Simulation summary

the gas-phase reaction GaMe2(NHEt) → GaHMe2 + HN=CHMe was studied in r²SCAN-D4//PBE0-D3(BJ) (remark: not checked against measurements), where its ΔH_298K for the reaction equals 141.1 kJ/mol.
an isolated pair of neutral Ar and La atoms (lowest electronic state found) was studied in scalar-relativistic r²SCAN, where its E(next) − E(lowest) for the electron configurations found at R = 1.5 Å equals 0.06 eV, its E(next) − E(lowest) for the electron configurations found at R = 1.6 Å equals 0.27 eV, its E(next) − E(lowest) for the electron configurations found at R = 1.8 Å equals 0.33 eV, its E(next) − E(lowest) for the electron configurations found at R = 2 Å equals 0.14 eV, its E(next) − E(lowest) for the electron configurations found at R = 2.2 Å equals 0.07 eV and its E(next) − E(lowest) for the electron configurations found at R = 2.4 Å equals 0.06 eV.
Within DFT-LDA, wurtzite AlN with Ca on 8.33% of the cation sites and Hf on 8.33% of the cation sites ((0001) film at -3% biaxial strain, one quasi-random Al40Ca4Hf4N48 cell) (remark: not checked against measurements) is found to have a longitudinal bulk acoustic wave velocity along the c axis, open circuit of 9.28 km s⁻¹.
A Zn atom (bonded to 4 O at 1.96 to 2.13 Å) in a-In-Zn-O (cation ratio In:Zn = 1:3) (quenched structure 4, no defects) was studied in r²SCAN with semicore states (remark: such values missed their lab check; a learned potential made the glass), where its ⁶⁷Zn quadrupole coupling constant (C_Q) equals 24.4 MHz.